At the TPSS level, monoclinic zirconium niobium tin sulfide Zr2NbSnS8 in P2/m shows a DOS within ~0.4 eV of EF of 0.278 states/eV per atom.
At the DFT (PBEsol) level, LaYSi2O7 in C2/m (C2 order with 67% unlike pairs) shows a formation energy per atom of -3.3 eV atom⁻¹.
According to r2SCAN meta-GGA, chalcopyrite MgSiAs2 in I-42d (-4.5% biaxial strain in the (100) plane) has a strong-absorption onset (α = 10 μm⁻¹) of 2.589 eV, a reflectance (589 nm) of 30.98 %, a n(589 nm) of 3.510, an extinction coefficient at 589 nm of 0.013, a n(193 nm) of 1.677 and an extinction coefficient at 193 nm of 2.474.
According to r2SCAN meta-GGA, ε-tantalum(III) nitride in P-62m (+3% uniaxial deformation along [1-100]) has a ΔE vs. the undeformed cell of 13.81 meV atom⁻¹ and an axial stress under uniaxial loading (tensile positive) of 12.99 GPa.